Task: estimate the r²SCAN and r²SCAN+rVV10 result for Pb2PdCl6 [P21/c].
Answer: electronic permittivity 5.08, ionic permittivity 17.1, refractive index 2.25, birefringence 0.108, reflectance below the gap 0.148 and electronic polarisability 31.1 Å³ per formula unit